{"formula": "single Rh adatom on clean MgO(100)", "xc": "r²SCAN+rVV10", "nearest-neighbour distance to O at the preferred adsorption site [Å]": 2.04, "adsorption height at the most stable site, measured from the clean surface's topmost atom [Å]": 2.03, "QTAIM (Bader) charge at the minimum-energy site [e]": -0.23, "absolute Hirshfeld spin moment of the adatom at its most stable site [μB]": 1.05}
{"formula": "single Cu adatom on bare α-quartz SiO2(0001), closed by siloxane bridges", "xc": "r²SCAN+rVV10", "nearest-neighbour distance to O at the preferred adsorption site [Å]": 2.19, "adsorption height at the most stable site, measured from the clean surface's topmost atom [Å]": 1.99, "QTAIM (Bader) charge at the minimum-energy site [e]": 0.03, "absolute Hirshfeld spin moment of the adatom at its most stable site [μB]": 0.85}
{"formula": "a single Rh adatom on bare wurtzite ZnO(10-10)", "xc": "r²SCAN+rVV10", "nearest-neighbour distance to O at the preferred adsorption site [Å]": 2.22, "adsorption height at the most stable site, measured from the clean surface's topmost atom [Å]": 1.47, "QTAIM (Bader) charge at the minimum-energy site [e]": 0.18, "absolute Hirshfeld spin moment of the adatom at its most stable site [μB]": 1.16}
{"formula": "a single Ir adatom on bare α-Al2O3(0001)", "xc": "r²SCAN+rVV10", "nearest-neighbour distance to O at the preferred adsorption site [Å]": 1.99, "adsorption height at the most stable site, measured from the clean surface's topmost atom [Å]": 1.66, "QTAIM (Bader) charge at the minimum-energy site [e]": -0.21, "absolute Hirshfeld spin moment of the adatom at its most stable site [μB]": 0.94}